DFT results

With PBEsol, we obtain for a 5-atom Mn cluster on bare β-Si3N4(0001) (unreacted with the surface) (remark: the same calculation in r2SCAN+rVV10 missed its lab check; an atom lies within the surface; the surface is metastable, as it has a lower form) an energy of the heaped or upright form less the flat-lying form of 1.44 eV.
With rev-vdW-DF2, we obtain for a 2-atom ruthenium cluster adsorbed on the α-cristobalite SiO2(101) surface bearing 2.4 trimethylsiloxy and 2.4 OH groups per nm² (no reaction with the surface) (remark: the same calculation in r2SCAN+rVV10 missed its lab check; may include a change of the surface itself; an atom lies within the surface; rests on an intact structure that is metastable against reacting with the surface; the flat form isn't level) an energy of the heaped or upright form less the flat-lying form of 0.16 eV.
Calculations on a 3-atom In cluster on bare Si(100), with buckled dimers (p(2×2)) (unreacted with the surface) with rev-vdW-DF2 (remark: the same calculation in r2SCAN+rVV10 missed its lab check) yield an energy of the heaped or upright form less the flat-lying form of 1.50 eV.
Calculations on In4 cluster adsorbed on clean InP(110) (no reaction with the surface) with PBEsol (remark: the same calculation in r2SCAN+rVV10 missed its lab check; the heaped form may be barely stable, or a saddle; the flat form isn't level) yield an energy of the heaped or upright form less the flat-lying form of 0.89 eV.
Calculations on a supported Sb_6 cluster on a single layer of MoSe2 (no reaction with the surface) with rev-vdW-DF2 (remark: the same calculation in r2SCAN+rVV10 missed its lab check; the flat form isn't level) yield an energy of the heaped or upright form less the flat-lying form of -1.61 eV.
Calculations on a supported Au_4 cluster on a single layer of MoTe2 (no reaction with the surface) with r²SCAN+rVV10 (remark: this method missed its lab check; the flat form isn't level) yield an energy of the heaped or upright form less the flat-lying form of -0.27 eV.
With rev-vdW-DF2, we obtain for a 1T-HfS2-monolayer-supported In5 cluster (no reaction with the surface) (remark: the same calculation in r2SCAN+rVV10 missed its lab check; a larger cell may hold a lower, longer shape) an energy of the heaped or upright form less the flat-lying form of 0.79 eV.
Calculations on Nb_n (n = 3) on bare rutile-phase TiO2(110) (no reaction with the surface) with rev-vdW-DF2 (remark: the same calculation in r2SCAN+rVV10 missed its lab check; rests on an intact structure that is metastable against reacting with the surface; depends on the slab's thickness) yield an energy of the heaped or upright form less the flat-lying form of 0.96 eV.